Q: What does HSE06 give for Gd2La2ON3 (Pm)?
A: The net spin moment is 1.77 μ_B/atom.